At the DFT (r2SCAN) level, tetragonal Ti2Ni2InBi (space group I-42d) shows a valence-band separation Ev1 − Ev2 of 0.00 eV.

At the r²SCAN+rVV10 level, rhombohedral BaCdAsI (space group R-3m) shows a valence-band separation Ev1 − Ev2 of 0.00 eV.

According to DFT (r2SCAN), SrSnO3 (space group R-3) has a valence-band separation Ev1 − Ev2 of 0.01 eV.

At the r²SCAN+rVV10 level, C10H18N2O7 (space group Pc) shows a valence-band separation Ev1 − Ev2 of 0.00 eV.

According to DFT (r2SCAN), trigonal KLiSeF6 (space group P312) has a valence-band separation Ev1 − Ev2 of 2.23 eV.

At the r²SCAN+rVV10 level, Ba2YGaTe5 (space group Cmc21) shows a valence-band separation Ev1 − Ev2 of 0.01 eV.

At the r²SCAN+rVV10 level, orthorhombic Rb2Ag2HfTe4 (space group C222) shows a valence-band separation Ev1 − Ev2 of 0.59 eV.

At the r²SCAN+rVV10 level, monoclinic Rb4GaBr7 (space group C2) shows a valence-band separation Ev1 − Ev2 of 0.18 eV.